Simulation summary

## orthorhombic La4SbSe2S (No. 74)
PET-OMat-S (machine-learned potential) results
volume per atom: 29.4 Å3/atom

## Ti3MoNi2 (P4/mmm), neutral Ti-on-Ni antisite, 24-atom cell, from the pure elements
HSE06 results
remark: doubtful: it includes the strain energy of another functional's geometry
energy of formation: 1.30 eV

## Ta4AlC3 MAX phase, Ru_{Ta} center (6-fold site), x_Ru = 3.12%
HISS results
average DOS within approximately ±0.4 eV of the Fermi level: 0.235 states/eV per atom

## orthorhombic Hf4Fe4Ir2Rh2Al3In (No. 42)
rev-vdW-DF2 results
remark: doubtful: it includes the strain energy of another functional's geometry
E_mix (ref. Hf2Fe2IrRhAl2 and Hf2Fe2IrRhIn2, both P-4m2): 4.480 meV/atom

## orthorhombic Cs2Li2HfSe4 (No. 21), neutral Li_{Hf} center, 36-atom supercell, referenced to the pure elements
SevenNet-0 (machine-learned potential) results
energy of formation: 3.20 eV

## BaOsF6 (R-3)
HSE06 results
remark: doubtful: it includes the strain energy of another functional's geometry
formation energy from the elements: -2.72 eV/atom

## trigonal Zr6CN2(10-10) surface (No. 162), thickness t = 4.9 Å
LDA results
WF: 3.34 eV

## hexagonal BaFeO3
r2SCAN results
a: 5.626 Å
unit-cell edge length c: 13.66 Å